Computed values

orthorhombic TiIrO4 (Cmmm) (+0.5% axial strain in the [001] direction) was studied in DFT (PBEsol), where its longest distance from Ir to its first shell of neighbours equals 1.979 Å and its mean transverse strain equals -0.178 %.

Within DFT (PBEsol), orthorhombic IrCo3 (Cmmm) ((001)-plane biaxial strain: +1.5%) is found to have a longest distance from Ir to its first shell of neighbours of 2.570 Å and a strain normal to the (001) plane of -0.845 %.

orthorhombic W2IrPt (Pmm2) (+1% axial strain in the [010] direction) was studied in DFT (r2SCAN), where its longest distance from Ir to its first shell of neighbours equals 2.815 Å and its mean transverse strain equals -0.241 %.

La2Ir2Ga3Sb3 (Cm) (-1% biaxial strain in the (001) plane) was studied in DFT (PBE), where its longest distance from Ir to its first shell of neighbours equals 2.638 Å and its strain normal to the (001) plane equals 1.073 %.

orthorhombic IrPt2 (Immm) was studied in DFT (PBE), where its longest distance from Ir to its first shell of neighbours equals 2.799 Å.

monoclinic RuIr2Co (C2/m) ((001)-plane biaxial strain: -0.8%) was studied in DFT (PBE), where its longest distance from Ir to its first shell of neighbours equals 2.704 Å and its strain normal to the (001) plane equals 0.544 %.

orthorhombic MnIr3 (Cmcm) was studied in DFT (PBEsol), where its longest distance from Ir to its first shell of neighbours equals 2.736 Å.

monoclinic IrPt3Si4 (Pm) (-3% axial strain in the [001] direction) was studied in DFT (PBEsol), where its longest distance from Ir to its first shell of neighbours equals 2.877 Å and its mean transverse strain equals 1.029 %.